(110)-oriented cubic LaScGa2 surface in Fm-3m, cubic, 7.5 Å thick by DFT-PBEsol → surface energy σ 1.15 J m-2
Sr2Rh in Fm-3m, (111) surface, 8.3 Å film by DFT (r2SCAN) → surface energy σ 0.47 J m-2
(110)-oriented Heusler ScPd2Sn surface, 4.6 Å thick by r²SCAN+SOC → surface energy σ 1.17 J m-2
(10-10)-oriented hexagonal ZrPo surface in P63/mmc, hexagonal, 6.5 Å thick by BLYP (remark: doubtful: it includes the strain energy of another functional's geometry) → surface energy σ -0.11 J m-2
CaBi2F8 in I4/mmm, (101) surface, 10.0 Å film by MS0 (remark: doubtful: it includes the strain energy of another functional's geometry) → surface energy σ 0.34 J m-2
(110)-oriented tetragonal TaN surface in I41md, tetragonal, 5.1 Å thick by MS0 (remark: doubtful: it includes the strain energy of another functional's geometry) → surface energy σ 3.04 J m-2
(101)-oriented tetragonal ScSnTe surface in P4/nmm, tetragonal, 11.1 Å thick by hybrid DFT (HSE06) (remark: doubtful: it includes the strain energy of another functional's geometry) → surface energy σ 0.62 J m-2
(100)-oriented orthorhombic LiCaBi surface in Pnma, orthorhombic, 3.8 Å thick by MACE-MPA-0 (machine-learned potential) → surface energy σ 0.53 J m-2
(11-20)-oriented rhombohedral Sc4IrCoNi2 surface in R-3m, rhombohedral, 11.1 Å thick by DFT-PBEsol → surface energy σ 1.65 J m-2
(010)-oriented orthorhombic ZrCuGa surface in Pnma, orthorhombic, 4.1 Å thick by hybrid DFT (HSE06) (remark: doubtful: it includes the strain energy of another functional's geometry) → surface energy σ 1.69 J m-2
(10-10)-oriented trigonal K2Mg2Si2O7 surface in P-31m, trigonal, 13.2 Å thick by MACE-MPA-0 (machine-learned potential) → surface energy σ 0.61 J m-2
(110)-oriented tetragonal ScPd5Zn4 surface in P4/mmm, tetragonal, 6.7 Å thick by hybrid DFT (HSE06) (remark: doubtful: it includes the strain energy of another functional's geometry) → surface energy σ 1.13 J m-2
(100)-oriented tetragonal SrMnNiAs2 surface in I-4m2, tetragonal, 6.0 Å thick by DFT (LDA) (remark: doubtful: it includes the strain energy of another functional's geometry) → surface energy σ 1.41 J m-2
(100)-oriented tetragonal URu2Si2 surface in I4/mmm, tetragonal, 4.1 Å thick by PBEsol+SOC (remark: not the ground state) → surface energy σ 2.35 J m-2
(11-20)-oriented rhombohedral BaPtGa2 surface in R-3m, rhombohedral, 4.3 Å thick by HISS+SOC (remark: doubtful: it includes the strain energy of another functional's geometry) → surface energy σ 0.80 J m-2
TaNb2Mo5 in I4/mmm, (100) surface, 11.2 Å film by DFT (r2SCAN) → surface energy σ 2.87 J m-2
(101)-oriented tetragonal Ba3Ni2O6 surface in I4/mmm, tetragonal, 3.8 Å thick by DFT (r2SCAN) → surface energy σ 0.75 J m-2
(110)-oriented Heusler DyAu2In surface, 9.8 Å thick by DFT-PBEsol → surface energy σ 0.93 J m-2
(100)-oriented stannite Cu2HgGeS4 surface in I-42m, tetragonal, 5.5 Å thick by PET-OMat-S (machine-learned potential) → surface energy σ 0.50 J m-2
(010)-oriented monoclinic Ca6SeTe5 surface in C2/m, monoclinic, 6.6 Å thick by hybrid DFT (HSE06) → surface energy σ 0.67 J m-2
(100)-oriented tetragonal YCo2Si2 surface in I4/mmm, tetragonal, 7.7 Å thick by hybrid DFT (HSE06) (remark: doubtful: it includes the strain energy of another functional's geometry) → surface energy σ 2.47 J m-2
(110)-oriented anatase HfO2 surface, 7.0 Å thick by DFT (r2SCAN) → surface energy σ 2.03 J m-2
Pt4Pd4Zn in I4/mmm, (110) surface, 5.8 Å film by WC (remark: doubtful: it includes the strain energy of another functional's geometry) → surface energy σ 1.94 J m-2
(100)-oriented tetragonal ordered CdS0.2Se0.8 surface in I-4m2, tetragonal, 4.3 Å thick by DFT (r2SCAN) → surface energy σ 0.32 J m-2
(311)-oriented L12 Pd3Sn surface, 3.6 Å thick by DFT-PBEsol → surface energy σ 1.68 J m-2
(010)-oriented monoclinic Sr2ScNbO6 surface in P21/c, monoclinic, 11.4 Å thick by DFT-PBEsol → surface energy σ 1.23 J m-2
(110)-oriented monoclinic W3Mo2Ge2Si8 surface in C2/m, monoclinic, 7.8 Å thick by DFT (LDA) (remark: doubtful: it includes the strain energy of another functional's geometry) → surface energy σ 2.74 J m-2
(10-10)-oriented hexagonal Ni2Si surface in P-62m, hexagonal, 16.6 Å thick by DFT-PBEsol → surface energy σ 2.38 J m-2
(110)-oriented tetragonal YSc4 surface in I4/m, tetragonal, 15.5 Å thick by WC (remark: doubtful: it includes the strain energy of another functional's geometry) → surface energy σ 1.31 J m-2
(100)-oriented tetragonal HfZn8 surface in I4/mmm, tetragonal, 8.3 Å thick by MACE-MPA-0 (machine-learned potential) → surface energy σ 0.91 J m-2
Mg2Ga in P63/mmc, (0001) surface, 14.4 Å film by optB86b-vdW → surface energy σ 0.68 J m-2
(110)-oriented orthorhombic BaScAuTe3 surface in Cmcm, orthorhombic, 4.2 Å thick by DFT-PBEsol (remark: doubtful: the cells may differ in a second way, such as a distortion that only some of them made, so their differences needn't come from the stated change) → surface energy σ 0.53 J m-2